Computed values

crystal, symmetry, method, ΔE vs. P2 order [meV/atom]
In2AlGaP2As2, P1, PET-OMat-S (machine-learned potential), 5.043